compound, system, functional, remark, quadrupole coupling constant CQ(²⁷Al) [MHz]
AlN, "W_Al, charge -1, spin 2, about Cs symmetry, nucleus: Al with 4 N at 1.85 to 1.90 Å, 3.17 Å from the atom with the most spin, mean of 2 alike", r²SCAN on HSE06 geometries, "sensitive to the k-mesh; the sign means little, as η is near 1", 3.18